fully dehydroxylated α-quartz SiO2(0001) surface terminated by siloxane bridges, reaction ZrCl4 → ZrCl3* + Cl* (dissociative adsorption), simulation box cross-sectional area: 1.44 nm2 | transition-state theory on HSE06-D3(BJ)//r²SCAN+rVV10 (remark: r2SCAN+rVV10 missed its lab check on barriers; may be largely strain) | log10 of the barrier-crossing rate in s⁻¹ per vacant site from the gas phase at 100 °C and 1 Torr: -44.8 | log10 of the barrier-crossing rate in s⁻¹ per vacant site from the gas phase at 200 °C and 1 Torr: -35.3 | log10 of the barrier-crossing rate in s⁻¹ per vacant site from the gas phase at 300 °C and 1 Torr: -29.0 | log10 of the barrier-crossing rate in s⁻¹ per vacant site from the gas phase at 400 °C and 1 Torr: -24.5 | log_10 k(100 °C) for barrier crossing by the adsorbed reactant (k in s⁻¹): -40.5 | log_10 k(200 °C) for barrier crossing by the adsorbed reactant (k in s⁻¹): -29.5